intermetallic Ti₂Fe₃Al in P4/mmm, uniaxially strained by +2% along [001]; rMS-RPBEl; near-Fermi-level density of states (DOS, window half-width ≈ 0.2 eV) 0.709 states/eV per atom; E(ε) − E(0) 4.014 meV per atom; tension-positive uniaxial stress 5.953 GPa
intermetallic Mn₃Co₅Pt₂ in P3m1; MS-B86bl (remark: doubtful); near-Fermi-level density of states (DOS, window half-width ≈ 0.2 eV) 0.987 states/eV per atom; largest atomic spin magnetic moment 3.267 Bohr magnetons
intermetallic Sr₂InBi₅ in Cmmm, +2.25% shear deformation between [100] and [010]; HISS (remark: doubtful: it relaxed to a cell whose proportions differ from the given one's by over 8%); near-Fermi-level density of states (DOS, window half-width ≈ 0.2 eV) 0.401 states/eV per atom; E(ε) − E(0) 1.558 meV per atom; shear stress τ 0.720 GPa
intermetallic PtCoNi₄ in Pmmm; SCAN+rVV10; near-Fermi-level density of states (DOS, window half-width ≈ 0.2 eV) 0.882 states/eV per atom; electron spin polarization in an energy window around EF -63.97 %; largest atomic spin magnetic moment 2.041 Bohr magnetons